Calculated properties

reduced-density amorphous InGaZnO₄ (ρ = 4.75 g cm⁻³), In atom (with a share of the trapped electrons; neighbours O at 2.12, 2.17, 2.20 and 2.57 Å; nearest metal Ga at 2.95 Å; 1.68 Å from the defect) at an O vacancy (charge 0; the missing O was bonded to 1 In, 1 Ga and 1 Zn; nearest metals In at 1.7 Å, Ga at 1.7 Å, Zn at 2.4 Å, Ga at 3.0 Å and Zn at 3.7 Å)
functional: r2SCAN
remark: not checked against measurements; a learned potential made the glass; with the core hole its sign may differ
In 1s binding energy shift in the initial-state approximation, relative to the In mean in the pristine film: 0.50 eV
initial-state indium 1s core-electron binding energy minus that of the same atom without the defect: 0.40 eV

elementary step *BN → *B + *N on the Si-terminated (10-12) surface of TaSi₂
functional: r2SCAN+rVV10//rev-vdW-DF2
remark: the same calculation in rev-vdW-DF2 missed its lab check
activation barrier relative to the adsorbed reactant: 0.92 eV

bare Ru(0001) surface, reaction SiH3(NiPr2) → SiH2(NiPr2)* + H* (SiH3(NiPr2) = (diisopropylamino)silane), 1.01 nm² surface unit cell, gas-phase pressure of 10 Pa
functional: transition-state theory on r2SCAN+rVV10
remark: this method missed its lab check on sticking probabilities; a lower, reacted state exists; an upper limit; no saddle was found
base-10 logarithm of the reactive sticking coefficient, 250 °C: 0.0

beta-trisilicon tetranitride, Ge at the Si position, defect charge of 0
functional: r2SCAN
N Bader charge averaged over 4 atoms located 1.8 Å from the center of the defect: -2.10 e
Si Bader charge averaged over 2 atoms located 2.9 Å from the center of the defect: 3.11 e
Si Bader charge averaged over 2 atoms located 3.0 Å from the center of the defect: 3.11 e
Q_N (Bader, single atom at r = 3.1 Å from the defect centre): -2.33 e
Si Bader charge averaged over 4 atoms located 3.1 Å from the center of the defect: 3.11 e
Q_N (Bader, single atom at r = 3.3 Å from the defect centre): -2.33 e

V_O near the a-SiO₂/a-InGaZnO₄ interface, site with 1 In, 1 Si and 1 Zn neighbors in amorphous InGaZnO₄, 0.7 Å away from interface 2
functional: HISS
remark: one site in one model; one charge is only metastable; the glass itself may hold the carrier; the same calculation in HSE06 missed its lab check
+1/0 CTL referenced to the VBM of amorphous InGaZnO₄: 3.69 eV

hydroxyl-terminated α-Al₂O₃(0001) at a bridging OH coverage of 15.3 nm⁻², surface O atom (bonded to 2 Al, and to Ga of the adsorbate; accepting an H bond from O; level with the adsorbate-free surface's top heavy atom) beside the adsorbed product of the step O-H* + GaMe3 → O-GaMe2* + CH4, areal coverage of 0.73 per square nanometer
functional: r2SCAN ΔSCF on r2SCAN+rVV10 geometries
remark: its lab check passed, but had no case like this; the product may have lower forms
O 1s binding energy (referenced to the vacuum level of the adsorbate-free surface, calibrated to one measured line): 533.93 eV
EB(O 1s) − EB(substrate O 1s): -0.31 eV
initial-state contribution to the substrate-referenced oxygen 1s binding-energy shift: -0.32 eV
relaxation contribution to the O 1s chemical shift with respect to the substrate peak: 0.01 eV

Ir (iridium) [Fm-3m], intrinsic stacking fault (ISF) on (111), short repeat cell
functional: r2SCAN
remark: this method missed its lab check on alloys
fault energy per unit area: 456 mJ/m²

amorphous In-Ga oxide (In:Ga = 1:1), O atom (bonded to 2 In and 1 Ga; 3.63 Å from the defect) at an O vacancy (charge 0; the missing O was bonded to 2 In and 1 Ga; nearest metals Ga at 1.5 Å, In at 1.7 Å, In at 2.7 Å, Ga at 3.1 Å and Ga at 3.2 Å)
functional: HSE06 on r2SCAN geometries
remark: such values missed their lab check; a learned potential made the glass
¹⁷O NMR quadrupolar coupling parameter C_Q: 6.40 MHz

gaseous TaS, name: tantalum monosulfide
functional: ωB97M-V without VV10//ωB97X-D3(BJ)
remark: not checked against measurements; a ground state's spin is unsure
electronic contribution to the mean static polarizability: 13.9 Å3

gaseous InCl2(SMe), name: dichloro(methanethiolato)indium
functional: ωB97M-V//ωB97X-D3(BJ)
energy change on structural relaxation of the cation after vertical ionization: -0.46 eV
E(anion, optimized) − E(anion, neutral geometry): -1.34 eV

4H-carborundum [P6₃mc], Fe at the Si position, 4H polytype, charge -2, spin 2, on the hexagonal site of Si, about Cs symmetry, nucleus: Si with 4 C at 1.82 to 1.91 Å, 3.07 Å from the atom with the most spin, mean of 2 alike, the lower in isotropic coupling's size of 2 such
functional: HSE06
remark: sensitive to the k-mesh
atomic spin population (Voronoi partitioning): 0.015 electrons
PAW-sphere s spin population of the atom: 0.002 electrons
net p-electron spin within the atom's projector augmented-wave sphere: 0.002 electrons
d contribution to the site's PAW-sphere spin magnetisation: 0.004 electrons

the reaction 1/2 [CoCl2]2(g) + SiCl4(g) + 3 H2(g) → CoSi(s) + 6 HCl(g)
functional: RPBE//rev-vdW-DF2
remark: this method missed its lab check, putting depositions too far uphill
ΔE_rxn (electronic): 1.24 eV
thermodynamic driving force as ΔG of reaction at 200 °C, each gas at 1 bar: 0.29 eV
thermodynamic driving force as ΔG of reaction at 300 °C, each gas at 1 bar: 0.09 eV
thermodynamic driving force as ΔG of reaction at 400 °C, each gas at 1 bar: -0.11 eV

gas-phase dissociation BH(NMe2)2 → B(NMe2)2 + H
functional: CCSD(T)//ωB97X-D3(BJ)
remark: not checked against measurements
ΔE_diss(0 K): 4.51 eV

bare W(110), octylphosphonic acid adsorbed, 1.48 nm² cell
functional: RPBE//r2SCAN+rVV10
remark: not checked against measurements; crowded by its periodic images
E_ads of the molecule (negative = bound): -0.12 eV

surface reaction CH₂CCH(ads) + O(ads) → CHCCH(ads) + OH(ads) on Mo(321)
functional: RPBE//rev-vdW-DF2
remark: not checked against measurements
energy of reaction with all species adsorbed separately: 0.25 eV

Ba (elemental barium) [Cmcm], r2SCAN cell and atomic positions, with b > c > a
functional: r2SCAN+SOC
remark: the structure isn't fully relaxed; the lattice has imaginary phonons at 295 K in one or more functionals
(ρ₀λ)_a, constant mean free path: 32.9 ×10⁻¹⁶ Ω m²
product of bulk resistivity and electron mean free path for current along b, with constant mean free path: 35.7 ×10⁻¹⁶ Ω m²
c-axis ρ₀λ figure of merit in the constant-mean-free-path approximation: 32.2 ×10⁻¹⁶ Ω m²
resistivity × mean free path (constant MFP, based on direction-averaged conductivity): 33.5 ×10⁻¹⁶ Ω m²

RuAl (ruthenium monoaluminide) [Pm-3m], self-supporting film (orientation (110), thickness 1.48 nm), 7 monolayers
functional: RPBE on rescaled r2SCAN geometries
remark: not checked against measurements
energy per atom relative to the bulk crystal at 0 K: 0.237 eV/atom
energy relative to bulk, normalised to the nominal surface area (T = 0 K): 2.06 J/m²

bare (001) surface of C54-TiSi₂, surface Si atom (bonded to 2 Si and 4 Ti, and to Ta of the adsorbate; 0.1 Å below the adsorbate-free surface's top heavy atom) beside reacted Ta(NMe2)5 (split into C8H24N4Ta (on Si and Ti) and C2H6N (on Ti)), areal coverage of 0.64 per square nanometer
functional: RPBE ΔSCF on r2SCAN+rVV10 geometries
remark: its lab check passed, but had no case like this; the thin slab distorts; the surface is metastable, as it has a lower form; other products may be lower
Si 2p3/2 BE (vs. EF, one-point calibration to experiment): 98.95 eV
EB(Si 2p3/2) − EB(substrate Si 2p3/2): -0.13 eV

clean Si0.5Ge0.5(001)-2×1, band of the antisymmetric Si-H stretch of SiH3 bonded to Si (one mode per cell) at the reacting site after the step SiH4(g) → SiH3* + H* (at the two atoms of one dimer (bare Si and bare Si)), 2.5 nm² supercell
functional: PBEsol
remark: the product may have lower forms
band position (harmonic approximation): 2150 cm⁻¹

one Au atom on a substrate-free 1T-TiS₂ single layer with an isolated S vacancy in the upper atomic plane of S
functional: rev-vdW-DF2 on r2SCAN+rVV10 geometries
remark: the same calculation in r2SCAN+rVV10 missed its lab check
maximum binding energy over all sites, relative to the free atom (positive = bound): 3.19 eV
energy of the transition state for crossing the sheet, with the free atom as zero: -0.62 eV
lowest-energy-site energy with respect to an adatom on the pristine monolayer: -1.51 eV
energy difference between the penetration transition state and an adatom on the pristine sheet, positive if the transition state is higher: 1.06 eV

GaAs(110) clean surface, reaction Si (adatom) + Ga (top layer) → Si (top layer) + Ga (adatom) (an adatom's exchange into the top layer), surface cell area 1.35 nm²
functional: transition-state theory on rev-vdW-DF2//r2SCAN+rVV10
remark: not checked against measurements
log10 of k in 1/s for the activated step at a temperature of 400 °C: 8.8
log10 of k in 1/s for the activated step at a temperature of 550 °C: 9.6
log10 of k in 1/s for the activated step at a temperature of 700 °C: 10.1

dehydrated amorphous SiO₂ with strained, exposed Si sites and 1.4 free OH/nm², C atom (in C2F3O2; bonded to 2 O and C) of reacted CF3COOH (split into C2F3O2 (on Si) and H (on O)), areal coverage of 0.69 per square nanometer
functional: r2SCAN ΔSCF on r2SCAN+rVV10 geometries
remark: not checked against measurements; one small patch, and a learned potential made the glass; the surface is metastable, as it has a lower form; other products may be lower
C 1s chemical shift in the initial-state approximation, referenced to carbon bonded to 2 O and one C in the free CF₃COOH molecule: 0.39 eV

gaseous W(C6H6)(CO)2, name: (benzene)dicarbonyltungsten
functional: ωB97X-D3(BJ)
smallest tungsten–carbon internuclear separation (central atom to ligand): 1.995 Å
longest W–C distance from the central atom to a ligand: 2.301 Å
C-W-C bond angle: 90 deg
C-W-C6H6 angle: 125 degrees

amorphous In-Ga-Zn oxide (In:Ga:Zn = 3:1:1), O atom (bonded to 4 In at 2.20 to 2.26 Å), defect-free, quenched sample 1
functional: r2SCAN
remark: such values missed their lab check; a learned potential made the glass
¹⁷O NMR quadrupolar coupling parameter C_Q: 2.45 MHz
electric field gradient asymmetry parameter: 0.46

polar orthorhombic (Pca21) HfO2 with Al on 6.25% of the cation sites and compensating vacancies on 1.56% of the O sites, (001) film at -1% biaxial strain, one quasi-random Hf30Al2O63 cell
functional: LDA
remark: not checked against measurements
a: 5.115 Å
lattice parameter b: 4.909 Å
cell length c: 5.020 Å

OH-terminated amorphous TiO₂ (4.1 OH nm⁻²), reaction Ru(tmm)(CO)3 → Ru(tmm)(CO)2* + CO (Ru(tmm)(CO)3 = tricarbonyl(trimethylenemethane)ruthenium) at a full inhibitor layer of butylphosphonic acid (bound by BuPO3H2 + OH* → PC4H10O3* + H2O; 3.4 per nm²), less one molecule per cell,, 1.46 nm² surface unit cell, gas-phase pressure of 10 Pa
functional: transition-state theory on r2SCAN+rVV10
remark: not checked against measurements; a lower path may exist; no saddle was found; one patch of a glass that a learned potential made; the products lie above the transition state; the reference layer relaxed to a lower form; with estimated vibrations
log10 of the net rate per site in s⁻¹ at 150 °C, for this reaction in the absence of competing ones: -24.6
log10 of the net rate per site in s⁻¹ at 250 °C, for this reaction in the absence of competing ones: -20.0
log10 of the net rate per site in s⁻¹ at 350 °C, for this reaction in the absence of competing ones: -16.8

tetragonal (P42/nmc) ZrO2 with La on 6.25% of the cation sites and Nb on 6.25% of the cation sites, stress-free, one quasi-random Zr28La2Nb2O64 cell
functional: r2SCAN
remark: the same calculation in r2SCAN+rVV10 missed its lab check
total energy difference with respect to the polar Pca2_1 polymorph: 4.2 meV per formula unit

reaction WSCl(g) + e⁻ → WS⁺(g) + Cl(g) + 2e⁻
functional: r2SCAN-D4//ωB97X-D3(BJ)
remark: not checked against measurements
0 K thermochemical threshold energy: 12.32 eV

amorphous In-Zn oxide (In:Zn = 1:1), Zn atom (bonded to 4 O; 3.89 Å from the defect) at interstitial H (charge -1; as a hydroxyl; nearest metals In at 2.6 Å, In at 2.7 Å, In at 2.7 Å, Zn at 2.9 Å and Zn at 3.1 Å)
functional: LAK on r2SCAN geometries
remark: such values missed their lab check; a learned potential made the glass; metals trap two of the electrons, and in HSE06 such forms are almost never as stable as charge +1; includes a lasting rearrangement of the glass
⁶⁷Zn quadrupolar coupling constant C_Q: 38.1 MHz

gaseous YCp2(nPr)
functional: PBE0-D3(BJ)
dipole moment μ: 0.61 D
E_HOMO: -5.65 eV
calculated ΔE_HOMO-LUMO: 4.60 eV
ZPE: 679.7 kJ/mol
standard molar entropy at 298 K: 513 J/(mol K)
harmonic wavenumber of the strongest infrared band: 791 cm⁻¹

the second transition state in the aqueous cleavage of the Sc-N bond of Sc(OH)2(H2O)-NHSc(OH)2(H2O) (a cluster model of ScN) by HCl, 3 further explicit waters, etchant at 1 mol/L, its parts already together, a path on which the metal first binds the new group; at this point: Sc-N breaks and H transfer
functional: B3LYP-D4/C-PCM
interatomic distance r(Sc-N) for the bond to the departing group: 2.986 Å
abs(ν_imag): 141 cm⁻¹

electron-impact ion-pair formation from gas-phase WH₂Cl₄ giving WH₂Cl₃⁺ and Cl⁻
functional: PBE0-D3(BJ)//ωB97X-D3(BJ)
remark: not checked against measurements
0 K thermochemical threshold energy: 7.41 eV